DFT results

[PET-MAD-S 1.6 (machine-learned potential)] ordered Ba0.5Sr0.25Ca0.25Se0.75S0.25 (Pm): shear modulus (Hill average) = 28.34 GPa, Young's modulus (Hill average) = 70.34 GPa, highest zone-centre vibration of the computed cell = 208.3 cm⁻¹, energy of mixing from Ba2SrCaSe4 and Ba2SrCaS4 in the P2/m structure = 3.592 meV/atom, Poisson's ratio (Hill average) = 0.241, longitudinal speed of sound in a polycrystal = 4.331 km/s
[PET-MAD-S 1.6 (machine-learned potential)] TiCu4Al (Cmmm): shear modulus (Hill average) = 54.44 GPa, Young's modulus (Hill average) = 144.6 GPa, Poisson's ratio (Hill average) = 0.328, longitudinal speed of sound in a polycrystal = 5.442 km/s, transverse speed of sound in a polycrystal = 2.752 km/s, elastic Debye temperature = 394.0 K